Computed values

Q: What does r²SCAN give for Fe17Al36 (P4/mmm) (no spin)?
A: The volume is 12.7 Å³/atom.

Task: estimate the HSE result for monoclinic ZnSc4In2SnS12 (P2_1).
Answer: calculated band gap 2.86 eV

Task: estimate the GGA-PBEsol result for orthorhombic TlPdO2 (Imma).
Answer: bulk modulus 101 GPa

Q: What does HSE06+D3 give for orthorhombic Cs2Te (Pnma)?
A: The calculated band gap is 2.79 eV.

Q: What does r2SCAN+rVV10 give for tetragonal NaMo8In (P4/nmm)?
A: The calculated band gap is 0.00 eV.

Q: What does r²SCAN give for cubic La4MgNi (F-43m)?
A: The bulk modulus is 39 GPa.

Q: What does r2SCAN+U+rVV10 give for triclinic Fe(HSO4)(SO4) (P1)?
A: The calculated band gap is 2.66 eV.

Q: What does r²SCAN give for rhombohedral La2PS (R-3m)?
A: The net magnetic moment is 0.00 μB/atom.

Task: estimate the vdW-DF3-opt2 result for monoclinic RbPb2I4Br (C2/m).
Answer: calculated band gap 1.93 eV

Q: What does r2SCAN+rVV10 give for monoclinic K3Sc4Te8 (C2/m)?
A: The net magnetic moment is 0.00 μB/atom.

Q: What does GGA-PBEsol give for the (01-12) face of corundum-type Ti2O3 (R-3c)?
A: The surface energy is 1.19 J/m2.

Q: What does r²SCAN give for orthorhombic Sc3HfSn8 (C222)?
A: The formation energy is -0.38 eV/atom.